formula & space group & case & theory & remark & result \\
\hline
interstitial C at the coincidence interface of Si-terminated CoSi2(111) with β-Si3N4(0001) & - & one solute atom per 0.49 nm², matched at 4:1 surface cells, rotated by 0°, Si3N4 strained by -1.2% and -1.2% & r²SCAN & not checked against measurements; an idealized interface, with no sites tried inside the Si3N4; it's nearly two separate defects in one place; depends on the coverage, as the cell is narrow; the fracture surfaces are metastable; holds only for this coverage, as the guest rebuilds the face; includes a transfer of charge that parted faces wouldn't have & free-surface segregation energy from its most stable form, which pushes one Co off its site into an interstice, in bulk CoSi2 (negative if bound) (solute on the Si3N4 fracture surface) -1.90 eV \\
amorphous SiO$_2$ containing one OH for every six silicon atoms (simulated as Si$_{36}$O$_{75}$H$_6$) & - & reaction Si-OH + HBr → Si-Br + H2O of one molecule with one Si-OH bond, at one 1.61 Å bond picked as typical, with the attacked Si bonded to 4 O, and the leaving O to 1 H and 1 Si at an angle of 125° to the bond & PBE0-D3(BJ) on r2SCAN+rVV10 geometries & barely checked against measurements; the glass is a bond-switching model; probably about 0.2 eV too low, to judge by coupled cluster on molecules; a higher saddle may lie on the way & E(TS) − E(free molecule) − E(empty glass) 1.06 eV; activation barrier ΔE‡ referenced to the molecule's most stable precursor state at the bond 1.41 eV \\
first transition state in the aqueous cleavage of the Si-O bond of Si(OH)3-OH by HF2⁻ & - & 4 further explicit waters, etchant at 1 mol/L, associative path; at this point: Si-F forms and H transfer & B3LYP-D4/C-PCM & - & silicon–oxygen separation along the bond to the leaving group 1.660 Å; magnitude of the imaginary vibrational frequency 188 cm⁻¹; length of the forming Si–F bond 2.197 Å; angle between the incoming and leaving groups at the reaction center 84 deg \\
diamond cubic silicon & Fd$\bar{3}$m & Bi on a lattice site, charge 0, spin 1/2, about Td symmetry, nucleus: Si with 3 Si at 2.33 Å and 1 Bi at 2.63 Å, with the most spin, mean of 4 alike & HSE & the cell is far too small for this state & atomic spin population (Voronoi partitioning) 0.052 electrons; site-projected net spin of s character (PAW sphere) 0.001 electrons; local p-channel spin population (PAW-sphere projection) 0.016 electrons; atomic d spin population ρ$_d$ (PAW sphere) 0.001 electrons \\
reaction Ni(CH2CHCH2)(Cp)* → Ni(Cp)* + CH2CHCH2* on Al/Ni-terminated NiAl(110) precovered with 22.4 Ni per nm² & - & 0.94 nm² cell & rev-vdW-DF2 & this method missed its lab check on clean surfaces' barriers; the surface itself rearranges; the layer rearranges into a higher form than its reference, and a lower one may exist; only an estimate, as no saddle converged; it binds differently on the clean surface; the clean surface's value is doubtful & TS energy shift, covered minus clean surface, gas-referenced -3.59 eV \\
hydroxylated MgO(111) substrate with 13.1 × 10¹⁴ bridging OH groups/cm² & - & intact adsorbed WF6, coverage 1.09 per nm² & r2SCAN on r2SCAN+rVV10 geometries & at best metastable, as a reacted form is lower; a bond of the surface opens & change in the vacuum energy level from the adsorbate-free to the adsorbate-covered surface 3.52 eV \\
amorphous Ga2O3 & - & Ga atom (bonded to 4 O at 1.82 to 1.99 Å), defect-free, quenched sample 5 & LAK on r2SCAN geometries & such values missed their lab check; a learned potential made the glass & C_Q (e²qQ/h) of ⁷¹Ga 22.2 MHz \\
thermal Rh ALD on Rh(111) (Rh(hfac)(CO)$_2$/purge/N$_2$O/purge) & - & doses: 10 Pa for 2 s then 100 Pa for 10 s, with 5 s purges, hfac: hexafluoroacetylacetonate & a mean-field microkinetic model on r2SCAN+rVV10//rev-vdW-DF2 (worse than guessing on published processes) & this model missed its lab check; the model has no sink for the precursor's carbon, so any that stays limits growth; the slab's lower magnetic state isn't used & lower limit of the ALD temperature window (scanned from 50 to 400 °C) 225 °C \\
amorphous In-Ga-Zn oxide (In:Ga:Zn = 2:3:1) & - & Ga atom (bonded to 6 O at 1.92 to 2.09 Å), defect-free, quenched sample 4 & LAK on r2SCAN geometries & such values missed their lab check; a learned potential made the glass & C_Q (e²qQ/h) of ⁷¹Ga -11.5 MHz \\
tantalum mononitride (TaN) & Fm$\bar{3}$m & unsupported (100) film with a thickness of 0.22 nm, made, 1 atomic layer & r²SCAN & magnetic here, unlike the bulk, perhaps spuriously & maximum atomic magnetic moment 0.80 μB; lowest signed atom-resolved magnetic moment (positive along the largest moment) -0.06 μB; sum of local magnetic moments per 2-atom cell 0.74 μB \\
reactant adduct in the vapor-phase ligand-exchange step TiH$_3$Br + BH$_3$ → TiH$_4$ + BH$_2$Br & - & singlet & ωB97X-D3(BJ) & - & H-B MBO (additional reactant–reactant bond) 0.67; sum of Hirshfeld atomic charges Σq over the fragment from reactant 1 0.09 e \\
α-Al2O3 & R-3c & Ca on Al's site, charge +1, spin 1, about C1 symmetry, nucleus: O with 3 Al at 1.86 to 1.95 Å, 1 O at 2.14 Å and 1 Ca at 2.16 Å, 2.14 Å from the atom with the most spin & PBEsol on HSE06 geometries & - & a$_{iso}$(¹⁷O) -20.8 MHz; anisotropic ¹⁷O hyperfine coupling constant b (A∥ = a + 2b) -29.4 MHz; ¹⁷O nuclear quadrupole coupling e²Qq/h -4.83 MHz; atomic spin population (Voronoi partitioning) 0.364 electrons \\